With r²SCAN+rVV10, we obtain for Na2TlSnBr6 in No. 146 a density of states effective mass for electrons of 7.2 m_e, an effective conduction band density of states (300 K) of 4.8e+20 per cm³, a separation between the lowest conduction band and the next one of the same spin of 2.93 eV, a hole effective mass of 3.2 m_e, a hole DOS effective mass of 2.5 m_e and an effective density of states in the valence band at 300 K of 1e+20 per cm³.